DFT results

## Hf3Pd12Au in P4/mmm
r²SCAN results
mean imaginary part of the interband dielectric function from 800 to 2500 nm: 19

## rhombohedral La4ScTe5 in #166
r2SCAN+rVV10 results
mean imaginary part of the interband dielectric function from 800 to 2500 nm: 4.9

## orthorhombic Ca7Rh20B14 in #69
r²SCAN results
mean imaginary part of the interband dielectric function from 800 to 2500 nm: 29

## cubic La2MgAl in #225
r²SCAN results
mean imaginary part of the interband dielectric function from 800 to 2500 nm: 36

## tetragonal Rh2InAl in #123
r²SCAN results
mean imaginary part of the interband dielectric function from 800 to 2500 nm: 21

## tetragonal Rh2CoSn in #139
r²SCAN results
mean imaginary part of the interband dielectric function from 800 to 2500 nm: 20

## rhombohedral Mg4MnTa3N8 in #166
r²SCAN results
mean imaginary part of the interband dielectric function from 800 to 2500 nm: 3.7

## tetragonal Sr8P5Te in #82
r2SCAN+rVV10 results
mean imaginary part of the interband dielectric function from 800 to 2500 nm: 3.0

## tetragonal Hf3ZrIr12 in #123
r²SCAN results
mean imaginary part of the interband dielectric function from 800 to 2500 nm: 35

## orthorhombic Nb8Ir in #69
r²SCAN results
mean imaginary part of the interband dielectric function from 800 to 2500 nm: 54

## monoclinic Ba3Rh2Bi4 in #12
r2SCAN+rVV10 results
mean imaginary part of the interband dielectric function from 800 to 2500 nm: 24

## monoclinic Co4BP3 in #6
r²SCAN results
mean imaginary part of the interband dielectric function from 800 to 2500 nm: 9.4

## orthorhombic Ta3VMo8 in #71
r²SCAN results
mean imaginary part of the interband dielectric function from 800 to 2500 nm: 41

## SrAu3Zn2 in P6/mmm
r²SCAN results
mean imaginary part of the interband dielectric function from 800 to 2500 nm: 36

## tetragonal ScRu4Ge3 in #139
r²SCAN results
mean imaginary part of the interband dielectric function from 800 to 2500 nm: 8.1

## orthorhombic Sc4AsSe2 in #63
r²SCAN results
mean imaginary part of the interband dielectric function from 800 to 2500 nm: 28

## monoclinic Pd8Ge2Bi in #12
r²SCAN results
mean imaginary part of the interband dielectric function from 800 to 2500 nm: 34

## LaAg2Si2 in I4/mmm
r²SCAN results
mean imaginary part of the interband dielectric function from 800 to 2500 nm: 23

## hexagonal Ba5Ga2Al3Pb in #187
r²SCAN results
mean imaginary part of the interband dielectric function from 800 to 2500 nm: 21

## orthorhombic LaPt2Au3 in #44
r²SCAN results
mean imaginary part of the interband dielectric function from 800 to 2500 nm: 31

## trigonal SrAlSi2 in #164
r²SCAN results
mean imaginary part of the interband dielectric function from 800 to 2500 nm: 5.8

## hexagonal Mg2PtSi in #194
r²SCAN results
mean imaginary part of the interband dielectric function from 800 to 2500 nm: 8.4

## orthorhombic CrFe2B4 in #71
r²SCAN results
mean imaginary part of the interband dielectric function from 800 to 2500 nm: 35

## tetragonal Sc3Pt12Al in #123
r²SCAN results
mean imaginary part of the interband dielectric function from 800 to 2500 nm: 31

## monoclinic La8RuPd2C in #10
r²SCAN results
mean imaginary part of the interband dielectric function from 800 to 2500 nm: 34

## triclinic Zr6RuN in #2
r²SCAN results
mean imaginary part of the interband dielectric function from 800 to 2500 nm: 37

## monoclinic Pd6PtCu5 in #10
r²SCAN results
mean imaginary part of the interband dielectric function from 800 to 2500 nm: 51

## Nb2CrSi2 in P4/mbm
r²SCAN results
mean imaginary part of the interband dielectric function from 800 to 2500 nm: 29

## hexagonal Ti2Ga in #194
r²SCAN results
mean imaginary part of the interband dielectric function from 800 to 2500 nm: 32

## LaAu2As2 in Cmcm
r²SCAN results
mean imaginary part of the interband dielectric function from 800 to 2500 nm: 22

## tetragonal Y4ScZn5 in #123
r²SCAN results
mean imaginary part of the interband dielectric function from 800 to 2500 nm: 14

## orthorhombic ZrRuB4 in #65
r²SCAN results
mean imaginary part of the interband dielectric function from 800 to 2500 nm: 29